DFT results

Within PET-OMat-S (machine-learned potential), TaCrP in P-62m is found to have a volume of 13 Å³/atom. Within DFT (PBEsol), ringwoodite (Mg$_{2}$SiO$_{4}$) is found to have a formation energy of -2.9 eV/atom. When it is measured, the formation enthalpy is -513.3 kcal/mol (spinel, 298 K). Within optB88-vdW, Ta$_{2}$WTi$_{2}$C$_{5}$ in #160 is found to have a density of states within about 0.4 eV of the Fermi level of 0.317 states/eV per atom. A (110) slab of RhNaRb$_{2}$F$_{6}$ in #225 (t$_{film}$ = 12.0 Å) was studied in DFT (PBEsol), where its electron affinity equals 3.4 eV. A two-dimensional crystal of NiMnSTe in #160 (2-layer slab) was studied in r2SCAN meta-GGA (remark: doubtful), where its work function equals 4.8 eV. Within r2SCAN meta-GGA, a (010) slab of Al$_{3}$CoTi$_{4}$ in #8 (t$_{film}$ = 7.5 Å) is found to have a mean distance to the nearest neighbour of 2.531 Å, a distance between the film's outermost nuclei of 6.311 Å and a shortest distance between two atoms of 2.281 Å. The (11-20) surface of Al2PSb in R3m (6.2 Å film) was studied in r2SCAN meta-GGA, where its surface energy equals 0.7 J/m2. A (11-20) slab of HgCdMg$_{2}$Te$_{4}$ in #156 (t$_{film}$ = 9.2 Å) was studied in HISS, where its ionization potential equals 6.2 eV. Cu$_{2}$K$_{3}$O$_{4}$ in #63 was studied in HISS, where its calculated gap between filled and empty levels equals 2.377 eV and its largest spin moment on one atom equals 0.712 μB. Within mTASK, the (100) surface of Y5Bi4Se in I4/m (19.4 Å film) is found to have a work function of 2.7 eV. Tellurium substituting for calcium in WCaO$_{4}$ in #88 (1 in every 8 substituted) was studied in r2SCAN meta-GGA (remark: doubtful: two programs disagree under PBEsol), where its substitution energy equals 9.6 eV. A neutral Ir-on-Hf antisite in ScHfIrCo in F-43m (32-atom cell) was studied in optPBE-vdW, where its density of states within about 0.4 eV of the Fermi level equals 0.643 states/eV per atom, its spin polarisation near the Fermi level equals -1.35 %, its net spin moment of the cell equals 7.914 μB and its largest spin moment on one atom equals 1.098 μB.